DFT results

- Ir (111) [Fm-3m] on a Sr3P2O8 (0001) [R-3m] substrate: r2SCAN+rVV10 with HSE06 band edges (remark: this method failed a lab check: a barrier's change between two metals on one substrate) electron barrier 5.59 eV, hole barrier 1.95 eV
- R-3m Ba3Nb2O8(01-12) on Pbam Bi2Al4O9(100): r2SCAN+rVV10 work of separation 0.707 J/m², shortest distance across 2.30 Å, interface dipole 0.106 eV
- Nb3Ge (111) [Pm-3n]/CuAl2 (110) [I4/mcm] junction: r2SCAN+rVV10 work of separation 3.50 J/m², shortest distance across 2.53 Å, contact potential -0.834 eV
- film of Ni (111) on rock salt-structured SrO (001): r2SCAN+rVV10 spacing 2.49 Å
- film of Cu (111) on Al-ended 312 MAX-structured Ti3AlC2 (0001): r2SCAN+rVV10 work of separation 3.31 J/m², work of adhesion (at most twice the metal's surface energy) 3.31 J/m², contact angle 38.4 degrees, spacing 2.09 Å
- junction between Ga0.3125In0.6875As and Al0.8125Ga0.1875As0.625Sb0.375, coherently strained to (001)-oriented InP: HSE06 with spin–orbit coupling electron barrier from the first layer into the second 0.992 eV, hole barrier from the first layer into the second 0.0528 eV, calculated first layer's gap 0.477 eV, calculated second layer's gap 1.52 eV
- Se (10-10) [P3_121]/SiO2 (10-10) [P3_221] junction: r2SCAN+rVV10 shortest distance across 1.93 Å
- Ni contact to AlP (110): r2SCAN with HSE06 band edges (remark: this method failed a lab check: a barrier's change between two contacts on one III–V crystal; this method failed a lab check: a barrier's change between two nitrides or other such compounds on Si or Ge) electron barrier 0.751 eV, hole barrier 1.51 eV
- AgCl (100) [Fm-3m]/MoSe2 (0001) [P6_3/mmc] heterojunction: r2SCAN+rVV10 with HSE06 band edges valence offset (film less substrate) -0.404 eV, conduction offset (film less substrate) 0.554 eV
- amorphous Tm0.7Ta0.3O1.8/GaN: DFT-r2SCAN (remark: a learned potential made the glass) insulator density 8.70 g/cm³, insulator's optical permittivity 3.88
- Ir (100) [Fm-3m]/TiO2 (112) [I4_1/amd] junction: r2SCAN+rVV10 shortest distance across 2.04 Å, interface dipole 0.155 eV
- RbNdO2 (10-14) [R-3m]/SrTiO3 (110) [Pm-3m] heterojunction: r2SCAN+rVV10 with HSE06 band edges (remark: 4f levels left out) valence offset (film less substrate) 0.801 eV, conduction offset (film less substrate) 2.25 eV
- Pb2ZrTiO6 (110) [I4mm] [perovskite (100)]/Sb2Se3 (100) [Pnma] junction: r2SCAN+rVV10 work of separation 0.394 J/m², shortest distance across 2.80 Å, interface dipole 0.304 eV
- In0.5Ga0.5Sb/In0.5Al0.5Sb on In0.375Al0.625Sb(110): HSE06 with spin–orbit coupling electron barrier from the first layer into the second 0.579 eV, hole barrier from the first layer into the second 0.201 eV, calculated first layer's gap 0.256 eV, calculated second layer's gap 1.04 eV
- P63/mmc C(0001) on Pnma YF3(010): r2SCAN+rVV10 (remark: this method failed a lab check: work of separation) work of separation 0.272 J/m²
- HgI2/In2Se3-tet bilayer: r2SCAN+rVV10 with HSE06 band edges electron barrier from the lower sheet into the upper 0.104 eV